Compound	Space group	Theory	Enthalpy of mixing ΔH_mix from the Fm-3m end members AlN and GaN [meV/atom]
AlGaN2	P4/mmm, no. 123	MS2	41.99